First-principles data

With DFT (r2SCAN), we obtain for Cu₂Fe₂O₃ in #141 a net magnetization of 0.0 μB/atom.
With DFT (PBEsol), we obtain for MnFeCo in #156 a net magnetization of 0.1 μB/atom.
Calculations on wolframite NiWO₄ (uniaxial [100] strain of +2.4%, laterally clamped) with DFT (PBE) yield a net magnetization of 0.3 μB/atom.
With DFT (PBEsol), we obtain for MoCrGe₂S₂ in #10 a net magnetization of 0.0 μB/atom.
With DFT (PBE), we obtain for FePt₂Ni in #65 ((001)-plane biaxial strain: -1%) a net magnetization of 0.0 μB/atom.
Calculations on Sr₂CrCoO₆ in #123 with DFT (PBEsol) yield a net magnetization of 0.4 μB/atom.
Calculations on MgCoO₂ in #47 ((100)-plane biaxial strain: +2%, cell clamped out of plane) with DFT (LDA) yield a net magnetization of 0.0 μB/atom.
Calculations on HfTa₂Fe in #123 with DFT (PBE) yield a net magnetization of 0.1 μB/atom.
Calculations on ordered MoVS₃.₅Se₀.₅ in #6 (-1% strain applied along the [001] axis) with PBE+D3(BJ) yield a net magnetization of 0.1 μB/atom.
Calculations on FePt₂Ni₉ in #123 (-1% strain applied along the [001] axis) with DFT (PBE) yield a net magnetization of 0.8 μB/atom.
With DFT (r2SCAN), we obtain for FeSb₃ in #204 (with the lattice vectors of RhSb₃) a net magnetization of 0.2 μB/atom.
Calculations on CoRh in #123 (under 3 GPa) with DFT (PBEsol) yield a net magnetization of 0.9 μB/atom.
With PBE+U, we obtain for Li₂Ni₃VO₈ in #13 a net magnetization of 0.2 μB/atom.
Calculations on NaFeSn2O6 in C2/c with optB88-vdW (remark: not the ground state) yield a net magnetization of 0.5 μB/atom.
With DFT (PBE), we obtain for MoNiSi in F-43m a net magnetization of 0.5 μB/atom.
With DFT (r2SCAN), we obtain for TlCoAlF₆ in #150 a net magnetization of 0.3 μB/atom.